Task: estimate the binary-encounter-Bethe (BEB) theory on G0W0 levels//ωB97X-D3(BJ) result for gaseous Se(CF3)2 (name: bis(trifluoromethyl)selenium) (remark: not checked against measurements).
Answer: total electron-impact ionization cross section at 100 eV 13.2 Å², total electron-impact ionization cross section at 200 eV 11.8 Å², total electron-impact ionization cross section at 500 eV 7.71 Å² and total electron-impact ionization cross section at 1000 eV 4.88 Å²

Q: What does r2SCAN+rVV10 give for the ligand transfer F* + AlCl(CH3)2 → CH3* + AlFCl(CH3), which hands CH3 to a top Ti atom (originally bonded to 4 O and 2 F) on anatase TiO2(101) covered with 10.3 F per nm² (1.16 nm^2 surface supercell) (remark: this method missed its lab check on barriers; a higher saddle may lie on the way; the path was followed in a higher electronic state)?
A: The transition-state energy (relative to the separated reactants) is -0.21 eV and the reverse barrier (from the adsorbed products) is 0.62 eV.

Q: What does r2SCAN + transition-state theory with a kT/h prefactor give for an As• site back-bonded to two Ga and one As, near the interface of Al2O3 grown on As-terminated GaAs(001) (1.6 Å into the GaAs from interface 2, the lower As-terminated (001) face of GaAs against Al2O3, total charge 0, reaction: As-H + H2O → As-OH + H2) (remark: one path at one site in one model; a route with other bond changes is lower; an end point may not be fully relaxed; more than one step, with one saddle converged; a lower spin state wasn't relaxed; not checked against measurements)?
A: The log10 of the zero-point-corrected reverse rate per second (at 125 °C) is -11.8 and the log10 of the zero-point-corrected reverse rate per second (at 400 °C) is -1.4.

Task: estimate the harmonic transition-state theory on r2SCAN+rVV10//rev-vdW-DF2 result for the surface reaction CH2F2_ads → CHF2_ads + H_ads on single-crystal Rh(100) (remark: the same calculation in rev-vdW-DF2 missed its lab check on barriers).
Answer: log10 of the forward rate constant in s⁻¹ (200 °C) 8.2, log10 of the forward rate constant in s⁻¹ (300 °C) 8.8, log10 of the forward rate constant in s⁻¹ (400 °C) 9.3, log10 of the backward rate constant in s⁻¹ (300 °C, per site at unit coverages) 4.3 and log10 of the reaction probability per collision from the gas (300 °C) -3.2

Q: What does HSE06 give for the P-Ti pair (P_Si–Ti_Hf) in hafnon (HfSiO4) (charge -2, spin 1/2, about C1 symmetry, nucleus: P with 3 O at 1.56 to 1.59 Å and 1 Si at 2.30 Å, part of the defect, 2.95 Å from the atom with the most spin)?
A: The net spin on the atom (in its Voronoi cell) is 0.000 electrons.

Q: What does PBEsol give for the band of the antisymmetric Si-N stretch of NH bonded to two Si (one mode per cell) at the reacting site before the step Mo(CO)6 → Mo(CO)5* + CO on β-Si3N4(0001) surface terminated with 6.0 NH2 and 6.0 NH per nm² (supercell cross-section 1.5 nm²) (remark: not checked against measurements; less sure, as it couples to atoms that were held; rough, from few k-points)?
A: The infrared intensity (per cell, summed over both in-plane directions) is 410 km/mol.

Q: What does r2SCAN ΔSCF on r2SCAN+rVV10 geometries give for a Cl atom (in ClMoO2; bonded to Mo) of the adsorbed product of the step Ge-H* + MoO2Cl2 → Ge-MoO2Cl* + HCl on H-terminated Ge(111) (one H per top-layer Ge atom) (at a coverage of 0.80/nm²) (remark: not checked against measurements; the product may have lower forms; less sure, as electrons probably drifted into a level that the hole pulls down)?
A: The core-level Cl 2p3/2 binding-energy shift (relative to Cl bonded to Mo in gaseous MoO2Cl2) is -2.54 eV and the final-state (screening) part of the Cl 2p3/2 shift (relative to Cl bonded to Mo in gaseous MoO2Cl2) is -1.88 eV.

Q: What does r2SCAN+rVV10 give for the reaction O-Sn(tBu)(NMe2)2* + H2O → O-Sn(tBu)(NMe2)(OH)* + HNMe2 (co-reactant's ligand exchange; following O-H* + Sn(tBu)(NMe2)3 → O-Sn(tBu)(NMe2)2* + HNMe2; the grafted Sn is bonded to one O of the surface) on OH-terminated α-cristobalite SiO2(101) with 4.9 OH nm⁻² as single silanols (slab area 1.63 nm² per cell) (remark: so low a frequency is only rough)?
A: The lower bound on the transition state's imaginary frequency is 99 cm-1.

Task: estimate the ωB97X-D3(BJ) result for the transition state of the gas-phase ligand exchange Ni(Me-amd)2 + BH3 → NiH(Me-amd) + BH2N(C(CH3)(NCH3))(CH3) (singlet path, step 2 of 2; Me-amd: N,N'-dimethylacetamidinate) (remark: spin-contaminated).
Answer: B-N distance (bond that the reaction forms) 1.41 Å and B-N Mayer bond order (bond that the reaction forms) 1.26

Task: estimate the rev-vdW-DF2//r2SCAN+rVV10 result for the reaction Te (adatom) + As (top layer) → Te (top layer) + As (adatom) (an adatom's exchange into the top layer) on clean AlAs(110) (1.36 nm² cell) (remark: not checked against measurements).
Answer: reaction energy 0.16 eV and reaction energy (to the product, at the best site found) 0.18 eV

Task: estimate the rev-vdW-DF2 result for a bilayer of PtSSe (Se-Pt-S from the bottom) on PtSe2 in AbC AcB stacking (sites lettered from the bottom, anions in capitals, strained to a common lattice) (remark: not checked against measurements; sensitive to the choice of valence shells).
Answer: interlayer spacing between the facing atomic planes 2.876 Å

Q: What does r2SCAN+rVV10 give for the band of the O-H stretch of weakly hydrogen-bonded OH bonded to Hf and three Mg (the lower in wavenumber of 2 such; one mode per cell) at the reacting site after the step O-H* + Hf(NMe2)4 → O-Hf(NMe2)3* + HNMe2 on hydroxylated MgO(111) surface (13.1 bridging OH/nm²) (supercell cross-section 0.9 nm²) (remark: such values missed their lab check in r2SCAN+rVV10; the product may have lower forms)?
A: The harmonic wavenumber is 3728 cm-1 and the harmonic wavenumber with D in place of H is 2713 cm-1.

Q: What does ωB97X-D3(BJ) give for the MoBr4·HN(CH3)2 adduct preceding gas-phase protolysis to Mo(N(CH3)2)Br3 and HBr (2S+1 = 3)?
A: The entropy at 298 K and 1 bar relative to the separated reactants is -168.4 J/(mol K), the total Hirshfeld charge on the first reactant's atoms is -0.18 e and the net spin population on the first reactant's atoms is 1.96.

Q: What does PBEsol give for a Rh-on-Ge substitution (Rh_Ge) in zinc blende Ge0.5Si0.5 (F-43m) (ordered approximant, zero net defect charge, unpaired electrons: 1) (remark: rough, as its electronic state depends on the k-points)?
A: The distance from Rh to Si (the nearest Si) is 2.29 Å, the stretching force constant between Rh and Si (the nearest Si) is 9.9 eV/Å², the distance from Rh to Si (the 2nd to 4th nearest Si) is 2.30 Å and the stretching force constant between Rh and Si (the 2nd to 4th nearest Si) is 8.7 eV/Å².

Task: estimate the RPBE on r2SCAN+rVV10 geometries result for a shorted capacitor of polar (Pca21) Hf0.5Zr0.5O2 (001) between N-ended TiN(111) electrodes (8 cation planes thick, ordered alloy, rock-salt TiN strained to fit the film, abrupt single-domain model, polarization counted from cubic fluorite, with 1/2 H added for each outermost cation at its top interface, polarized away from the top interface) (remark: not checked against measurements; an electrode reconstructed; an electrode reconstructed in the reference capacitor).
Answer: shift of the top interface's electron barrier from the stoichiometric interface's -0.64 eV

Task: estimate the r²SCAN result for interstitial Ta (Ta_i) in ordered In0.25Al0.75P (P-43m) (ordered alloy) (remark: the spin is unsure; a lower state may be missing).
Answer: unpaired electrons (charge +4) 1, unpaired electrons (charge +2) 3, unpaired electrons (charge +1) 2, unpaired electrons (charge 0) 1, unpaired electrons (charge -1) 0.0 and local moment on the Ta atom (charge +4, in its PAW sphere) 0.35 μB

Q: What does HSE06+D3(BJ)//r2SCAN+rVV10 give for a 6-atom Mn cluster on bare wurtzite ZnO(10-10) (lowest form found, unreacted with the surface) (remark: the same calculation in r2SCAN+rVV10 missed its lab check; the intact adatom is only metastable; a larger cell may hold a lower, longer shape; the flat form isn't level)?
A: The binding energy per atom against isolated adatoms (positive if bound) is 0.25 eV.

Task: estimate the rev-vdW-DF2 result for SiH2I on CH2CHCH2-precovered (2.9 nm⁻²) Ni-terminated δ-Ni2Si(100), b<a<c (cell cross-section 1.05 nm^2).
Answer: shortest bond from adsorbate Si to surface Ni 2.21 Å, shortest bond from adsorbate I to surface Ni 2.62 Å, longest Si-H bond length within the adsorbate 1.51 Å and Si-I bond length within the adsorbate 2.67 Å

Task: estimate the r2SCAN + one-dimensional multiphonon theory with HSE06 coupling result for a Re-on-Al substitution (Re_Al) in AlN (N↑ − N↓ equivalent to 0 μB at q = 0 and 1 μB at q = -1, higher-lying local minimum at q = -1) (remark: such values missed their lab check badly, and real capture can be far faster).
Answer: direct multiphonon capture cross-section at 300 K (electron capture at charge 0) 1.3e-15 cm²

Task: estimate the r²SCAN result for one excess Mn atom in organosilicate low-k dielectric (SiCOH) with 1/4 of bridges as CH2 (total cell charge +1, mean over cells of the lowest-energy site) (remark: this method missed its lab check; the glass is a bond-switching model).
Answer: distance from Mn to its nearest atom 2.22 Å

Task: estimate the optB88-vdW//rev-vdW-DF2 result for H2O* → OH* + H* on Ru(0001) precovered with 1.3 hfac nm⁻² (1.59 nm² cell, hfac: hexafluoroacetylacetonate) (remark: not checked against measurements).
Answer: reaction energy (each species adsorbed separately) -0.03 eV

Q: What does r2SCAN+rVV10//rev-vdW-DF2 give for the reaction Ru(dmbd)(CO)2* → Ru(dmbd)(CO)* + CO* on Al/Ru-terminated RuAl(110) (dmbd: 2,3-dimethylbutadiene) (remark: the same calculation in rev-vdW-DF2 missed its lab check; the slab's lower magnetic state isn't used)?
A: The activation barrier from the adsorbed reactant is 0.31 eV.

Q: What does r2SCAN+rVV10 give for the reaction Si-O + HCl → Si-Cl + H-O of one molecule with one Si-O bond in borosilicate glass with four B to 15 Si (modelled as Si30B8O72) (at one 1.63 Å bond picked for a low product, with the attacked Si bonded to 4 O, and the leaving O to 1 B and 1 Si at an angle of 137° to the bond, with the molecule beside it, before it reacts) (remark: the glass is a bond-switching model)?
A: The distance from the attacked Si to the leaving O is 1.63 Å, the distance from the attacked Si to the molecule's Cl is 3.22 Å, the distance from the molecule's Cl to the transferred H is 1.28 Å and the distance from the leaving O to the transferred H is 2.42 Å.

Task: estimate the transition-state theory with Eckart tunneling on PW6B95-D3(BJ)//ωB97X-D3(BJ) result for the gas-phase protolysis MnCp2 + HI → MnCpI + CpH (remark: the same calculation in ωB97M-V missed its lab check on rates; a ground state's spin is unsure).
Answer: log10 of the rate constant in cm³ molecule⁻¹ s⁻¹ (100 °C, high-pressure limit) -15.2, log10 of the rate constant in cm³ molecule⁻¹ s⁻¹ (200 °C, high-pressure limit) -14.8, log10 of the rate constant in cm³ molecule⁻¹ s⁻¹ (300 °C, high-pressure limit) -14.4 and log10 of the rate constant in cm³ molecule⁻¹ s⁻¹ (400 °C, high-pressure limit) -14.1